DFT results

Compound, Symmetry, Case, Theory, Remark, Result
Sc2Ir3Zn, P-3m1, -, HSE06, -, DOS near EF (about ±0.2 eV) 0.259 states/eV per atom
Pt5Al, P4/mmm, -, LDA, -, DOS near EF (about ±0.2 eV) 1.144 states/eV per atom
PdCuZnAl(110) slab, "P4mm, no. 99", 10.7 Å film, TASK, -, DOS near EF (about ±0.2 eV) 0.302 states/eV per atom
Ti2NbRu6Al3, P-3m1, "(10-10) surface, 7.4 Å film", PBEsol, -, DOS near EF (about ±0.2 eV) 0.745 states/eV per atom
ZrTi2Nb6, C2/m, "(001) surface, 14.0 Å film", r²SCAN+SOC, -, DOS near EF (about ±0.2 eV) 1.509 states/eV per atom
Y₂Zn₆Ge₃(101̄0) slab, "P6̄2m, no. 189", 6.5 Å film, vdW-DF-cx, -, DOS near EF (about ±0.2 eV) 0.426 states/eV per atom
CsPtF₆, -, "(112̄0)-oriented slab, about 8 Å thick (on the ordered crystal's own axes), with Br for the outermost F", LDA, -, DOS near EF (about ±0.2 eV) 0.697 states/eV per atom
U₂RuC₂(001) slab, "I4/mmm, no. 139", 6.2 Å film, r2SCAN, -, DOS near EF (about ±0.2 eV) 0.961 states/eV per atom; spin polarization ratio near the Fermi energy 91.64 %; largest single-site spin moment (m_max) 1.107 μB
NiTeS2, R-3m, "(11-20) surface, 3.4 Å film", r2SCAN, -, DOS near EF (about ±0.2 eV) 0.665 states/eV per atom
Ta₃Nb₃Pt₂, "R32, no. 155", -, PBEsol, -, DOS near EF (about ±0.2 eV) 1.183 states/eV per atom; G_VRH 97.39 GPa; modulus of elasticity (Hill average) 256.4 GPa; elastic stiffness c11 356.0 GPa; elastic stiffness c12 157.6 GPa; elastic stiffness c13 184.5 GPa
Hf₂TiSi₂(100) slab, "P4/mbm, no. 127", 10.1 Å film, PBEsol, -, DOS near EF (about ±0.2 eV) 1.019 states/eV per atom
Ti₂RhC, "R3̄m, no. 166", -, r²SCAN+SOC, -, DOS near EF (about ±0.2 eV) 0.607 states/eV per atom; ⟨vF⟩ 3.389 10⁵ m/s
YMn₂Ga₄(101) slab, "I4/mmm, no. 139", 8.0 Å film, r²SCAN+rVV10, -, DOS near EF (about ±0.2 eV) 0.529 states/eV per atom; spin polarization ratio near the Fermi energy -30.23 %; largest single-site spin moment (m_max) 4.154 μB
PdCuGa(100) slab, "I4mm, no. 107", 4.6 Å film, WC, -, DOS near EF (about ±0.2 eV) 0.425 states/eV per atom
TiFe₂In(110) slab, "P4/mmm, no. 123", 6.4 Å film, PBEsol, doubtful, DOS near EF (about ±0.2 eV) 1.329 states/eV per atom; spin polarization ratio near the Fermi energy -49.46 %; largest single-site spin moment (m_max) 1.895 μB
W₃CrB₄, "Imm2, no. 44", -, LDA, -, DOS near EF (about ±0.2 eV) 0.438 states/eV per atom
TiHg(101) slab, "P4/mmm, no. 123", 14.4 Å film, r2SCAN, -, DOS near EF (about ±0.2 eV) 0.690 states/eV per atom; spin polarization ratio near the Fermi energy 22.24 %; largest single-site spin moment (m_max) 1.269 μB
Zr₂AuAg(100) slab, "I4/mmm, no. 139", 10.6 Å film, PBEsol, -, DOS near EF (about ±0.2 eV) 1.249 states/eV per atom
W₅Ag₃, "Immm, no. 71", -, TM, -, DOS near EF (about ±0.2 eV) 0.663 states/eV per atom
YNb₂B₆(101̄0) slab, "P6/mmm, no. 191", 4.7 Å film, r²SCAN+SOC, -, DOS near EF (about ±0.2 eV) 0.500 states/eV per atom
LaTeSe2O, P4/nmm, "(100) surface, 8.2 Å film", PBEsol, -, DOS near EF (about ±0.2 eV) 0.310 states/eV per atom
Fe₃Al₂B₂(110) slab, "Cmmm, no. 65", 5.7 Å film, PBEsol, -, DOS near EF (about ±0.2 eV) 0.710 states/eV per atom; spin polarization ratio near the Fermi energy -29.39 %; largest single-site spin moment (m_max) 2.026 μB
Pb₂CdSnTe₄(110) slab, "P4mm, no. 99", 12.6 Å film, LDA, -, DOS near EF (about ±0.2 eV) 0.066 states/eV per atom
ZrTi₂Mn(110) slab, "P4/mmm, no. 123", 8.5 Å film, HSEsol, -, DOS near EF (about ±0.2 eV) 0.734 states/eV per atom
TiRh2Al, I4/mmm, -, mBEEF, -, DOS near EF (about ±0.2 eV) 0.315 states/eV per atom; ⟨vF⟩ 5.494 10⁵ m/s
Ca2Mg3Ag, P63/mmc, "(10-10) surface, 5.3 Å film", HSE06, doubtful, DOS near EF (about ±0.2 eV) 0.483 states/eV per atom
AuSn5P4, I4/mmm, "(100) surface, 3.9 Å film", LDA, doubtful, DOS near EF (about ±0.2 eV) 0.435 states/eV per atom
Pt₄Pd₄Bi(100) slab, "I4/mmm, no. 139", 4.2 Å film, HSE06, -, DOS near EF (about ±0.2 eV) 0.836 states/eV per atom
LaCoGe₃(100) slab, "I4mm, no. 107", 4.3 Å film, HSE06, -, DOS near EF (about ±0.2 eV) 0.643 states/eV per atom
Sr2Ir, -, "(110) film, about 8 Å thick, with Pt for the outermost Ir", r2SCAN, doubtful, DOS near EF (about ±0.2 eV) 0.566 states/eV per atom
Sr₂Ni₂As₂N(010) slab, "C2/m, no. 12", 4.0 Å film, HSE06, -, DOS near EF (about ±0.2 eV) 0.297 states/eV per atom
Co₄Pt₂Cu(112̄0) slab, "R3̄m, no. 166", 6.5 Å film, optB88-vdW, -, DOS near EF (about ±0.2 eV) 1.107 states/eV per atom; spin polarization ratio near the Fermi energy -64.19 %; largest single-site spin moment (m_max) 1.911 μB